Computed values

LuNbO4 (space group I41/amd)
functional: GGA-PBEsol
lowest optical phonon at the zone centre (negative if imaginary): 73.85 cm⁻¹
onset of strong absorption (10 per μm): 4.861 eV
reflectance at 589 nm: 14.69 %
refractive index at 589 nm: 2.243
extinction coefficient at 589 nm: 0.000
refractive index at 193 nm: 2.407